MACE-MPA-0 (machine-learned potential) run on MnCo2Zn3 (space group Cmmm) finished: formation energy per atom = -0.01 eV atom⁻¹
PBEsol+D3(BJ) run on InGaAsSb (space group Pmmn) (remark: doubtful: it includes the strain energy of another functional's geometry) finished: formation energy per atom = -0.02 eV atom⁻¹
HSE06 run on ZnRb2S2 (space group Ibam, #72) (remark: doubtful: it includes the strain energy of another functional's geometry) finished: formation energy per atom = -1.15 eV atom⁻¹
r²SCAN run on Ga4Zn2YCa (space group Amm2, #38) finished: formation energy per atom = -0.46 eV atom⁻¹
MS-PBEl run on AlPTe2Se2 (space group P1, #1) finished: formation energy per atom = -0.23 eV atom⁻¹
r2SCAN-L run on Y4H11F (space group Cm) (remark: doubtful: it includes the strain energy of another functional's geometry) finished: formation energy per atom = -0.99 eV atom⁻¹
AM05 run on In3CuSc2 (space group P3m1, #156) finished: formation energy per atom = -0.35 eV atom⁻¹
r2SCAN+D3(BJ) run on AlGa7Te2Se6 (space group P3m1, #156) finished: formation energy per atom = -0.61 eV atom⁻¹
HSE06 run on ordered Pt3In0.5Al0.5 (space group P4/mmm, #123) finished: formation energy per atom = -0.68 eV atom⁻¹
PBEsol+D3(BJ) run on Cd2AgCu3Si2S4Te4 (space group C2, #5) (remark: doubtful: it includes the strain energy of another functional's geometry) finished: formation energy per atom = -0.25 eV atom⁻¹
SG4 run on Al2CuAgTe4 (space group I-4, #82) finished: formation energy per atom = -0.24 eV atom⁻¹
rVV10 run on U2NBiSe2 (space group P-4m2, #115) finished: formation energy per atom = -0.46 eV atom⁻¹
PBEsol run on InAu2Sb (space group P-1) finished: formation energy per atom = -0.13 eV atom⁻¹
PBEsol run on ordered In0.5Sc0.5N (space group P-3m1, #164), ordered, space group P-3m1, 25% unlike pairs finished: formation energy per atom = -0.93 eV atom⁻¹
TM run on VMnSrBaO6 (space group F-43m, #216) (remark: doubtful) finished: formation energy per atom = -2.66 eV atom⁻¹
MACE-MPA-0 (machine-learned potential) run on HgPbSrO2Cl2 (space group Cm, #8) finished: formation energy per atom = -1.67 eV atom⁻¹
HSE06 run on BaLiTeF (space group P4/nmm, #129) finished: formation energy per atom = -2.51 eV atom⁻¹
HSE06 run on IrTi5 (space group P4/mmm, #123) finished: formation energy per atom = -0.36 eV atom⁻¹
MACE-MPA-0 (machine-learned potential) run on TaLa2N3O (space group Immm, #71) finished: formation energy per atom = -1.87 eV atom⁻¹
optB88-vdW run on Pd2Ta (space group Immm, #71) finished: formation energy per atom = -0.46 eV atom⁻¹
HSE06 run on Ga2Ir4Ca4SiGe (space group I4mm, #107) finished: formation energy per atom = -0.76 eV atom⁻¹
AM05 run on FeZrScGe2 (space group C2/m, #12) (remark: doubtful: it includes the strain energy of another functional's geometry) finished: formation energy per atom = -0.75 eV atom⁻¹
SevenNet-0 (machine-learned potential) run on Al5Cu4Mn (space group P4/mmm, #123) finished: formation energy per atom = -0.22 eV atom⁻¹
r²SCAN run on Zr3Ti3CN2 (space group P31m) finished: formation energy per atom = -1.12 eV atom⁻¹
MACE-MPA-0+D3(BJ) (machine-learned potential) run on Ba2Ca2PBiS (space group I4mm, #107) finished: formation energy per atom = -1.31 eV atom⁻¹
LDA run on W2TaS4Se2 (space group Cm, #8) (remark: doubtful: it includes the strain energy of another functional's geometry) finished: formation energy per atom = -0.97 eV atom⁻¹
WC run on Ta5Hf3N8 (space group Amm2, #38) finished: formation energy per atom = -1.69 eV atom⁻¹
rVV10 run on TaPt3TeSe7 (space group Pm, #6) finished: formation energy per atom = -0.39 eV atom⁻¹
PBEsol run on GeTa4C4Sn (space group I-4) finished: formation energy per atom = 0.44 eV atom⁻¹
BLYP run on VNiO4 (space group P2/c, #13) (remark: doubtful: it includes the strain energy of another functional's geometry) finished: formation energy per atom = -1.81 eV atom⁻¹
WC run on In4Pb3O9 (space group R32, #155) (remark: doubtful: it includes the strain energy of another functional's geometry) finished: formation energy per atom = -1.34 eV atom⁻¹
HSE06 run on BiScLa3Sb3 (space group Amm2, #38) (remark: doubtful: it includes the strain energy of another functional's geometry) finished: formation energy per atom = -1.33 eV atom⁻¹